Computed values

Within DFT (PBEsol), an Al vacancy in platinum dialuminide (Fm-3m) (remark: the same calculation in r2SCAN missed its lab check on diffusion in compounds) is found to have a migration barrier of 0.95 eV and an activation energy of diffusion, formation plus migration (stoichiometric crystal at 300 °C) of 3.13 eV. Within r2SCAN meta-GGA, Cu migration by the interstitial mechanism in α-Al2O3 (R-3c) (path: the lowest for long-range travel within one plane, charge +1) (remark: not checked against measurements) is found to have a migration barrier of 1.87 eV, a migration volume (positive if pressure raises the barrier) of 4.1 Å³, a slope of the migration barrier with tensile biaxial strain in the (001) plane of -113 meV/%, a slope of the migration barrier with tensile strain under uniaxial stress along [100] (minimum over orientations) of -79 meV/% and a slope of the migration barrier with tensile strain under uniaxial stress along [100] (maximum over orientations) of 12 meV/%. A Pd vacancy in Pd2Al3 (P-3m1) was studied in r2SCAN meta-GGA (remark: this method missed its lab check on diffusion in compounds), where its migration barrier (in the basal plane) equals 2.11 eV and its activation energy of diffusion, formation plus migration (in the basal plane, stoichiometric crystal at 300 °C) equals 3.18 eV. C hopping between interstitial positions in β-gallium(III) oxide (C2/m) (path: the lowest for long-range travel along one line, charge +4) was studied in r2SCAN meta-GGA (remark: not checked against measurements), where its migration barrier equals 1.42 eV. Ga hopping between interstitial positions in 4H-silicon carbide (path: the lowest for long-range travel within one plane, charge +3) was studied in HSE06 hybrid DFT (remark: not checked against measurements), where its migration barrier equals 1.71 eV. Within DFT (PBEsol), interstitial Al in Al2Ca (Fd-3m) (remark: the same calculation in r2SCAN missed its lab check on diffusion in compounds) is found to have a migration barrier of 0.12 eV, an activation energy of diffusion, formation plus migration (stoichiometric crystal at 300 °C) of 3.09 eV and a migration barrier counted from the lowest metastable state on its path of 0.12 eV. Within DFT (PBEsol), the Ta vacancy on Si/Ta-terminated CuAl2-type Ta2Si(110) (ideal cut, lowest-energy termination) (remark: the same calculation in r2SCAN missed its lab check on pure metals' adatoms; this ideal face wouldn't be stable in equilibrium) is found to have a migration barrier (along [001]) of 3.12 eV and an activation energy of diffusion, formation plus migration (along [001], stoichiometric crystal at 300 °C) of 3.30 eV. Vacancy-mediated Ag diffusion in dititanium nitride (P4_2/mnm) (occupying the Ti lattice site, associated with a missing Ti atom) was studied in HSE06 on r2SCAN geometries (remark: not checked against measurements; a hybrid on so coarse a k-mesh is unreliable in a metal; activation energies built on it missed their lab check), where its migration barrier (along [001]) equals 2.61 eV. Vacancy-mediated Si diffusion in Ti2AlC (P6_3/mmc) (occupying the Al lattice site, associated with a missing Al atom) was studied in HSE06 on r2SCAN geometries (remark: not checked against measurements; a hybrid on so coarse a k-mesh is unreliable in a metal; activation energies built on it missed their lab check), where its migration barrier (within the (001) plane) equals 0.99 eV. Vacancy-mediated Sc diffusion on the Ga sublattice in hexagonal gallium nitride (path: the lowest for long-range travel within one plane, charge -3) was studied in r2SCAN meta-GGA (remark: not checked against measurements), where its migration barrier equals 2.26 eV. Within r2SCAN meta-GGA, O hopping between interstitial positions in zinc blende aluminum arsenide (path: the lowest for long-range travel, charge -2) (remark: not checked against measurements) is found to have a migration barrier of 2.48 eV. Al hopping between interstitial positions in Ta5N6 (P6_3/mcm) was studied in PBEsol on r2SCAN geometries (remark: not checked against measurements; a lower path may be missing), where its migration barrier (within the (001) plane) equals 3.75 eV, its upper bound on the migration barrier (in all three dimensions) equals 9.91 eV and its solution energy at the highest saddle (against bulk Al) equals 4.36 eV. P hopping between interstitial positions in w-aluminum nitride (path: the lowest for long-range travel, charge -1) was studied in r2SCAN meta-GGA (remark: not checked against measurements), where its migration barrier equals 1.45 eV, its migration volume (positive if pressure raises the barrier) equals 0.5 Å³, its slope of the migration barrier with tensile biaxial strain in the (001) plane equals -68 meV/%, its slope of the migration barrier with tensile strain under uniaxial stress along [100] (minimum over orientations) equals -76 meV/% and its slope of the migration barrier with tensile strain under uniaxial stress along [100] (maximum over orientations) equals 80 meV/%. diffusion of the interstitial H along the Σ3 (111)[1-10] symmetric tilt grain boundary in CsCl-type RhAl was studied in r2SCAN meta-GGA (remark: not checked against measurements), where its migration barrier (along [1-10]) equals 0.66 eV, its migration barrier (along [11-2]) equals 0.66 eV, its migration barrier in the easiest direction minus the bulk's equals 0.31 eV and its migration barrier in the easiest direction minus the bulk's, plus the segregation energy equals -0.62 eV. H hopping between interstitial positions in IGZO (P2/m) (with its cations ordered, path: the lowest for long-range travel along one line, charge +1) was studied in DFT (PBEsol) (remark: not checked against measurements), where its migration barrier equals 0.27 eV. Within r2SCAN meta-GGA, vacancy-mediated Zr diffusion on the Co sublattice in CaF2-type cobalt disilicide (path: the lowest for long-range travel) (remark: not checked against measurements) is found to have a migration barrier of 2.46 eV.